Y2Ni12P7 in P-6 by linear response in r2SCAN → electron-phonon coupling constant λ 0.38
Hf4GaC3 in P63/mmc by linear response in r2SCAN → electron-phonon coupling constant λ 0.29
CaY3In4 in R-3m by linear response in r2SCAN → electron-phonon coupling constant λ 0.39
NdRu2B2 in Fddd, spin-orbit: if heavy by linear response in r2SCAN → electron-phonon coupling constant λ 0.48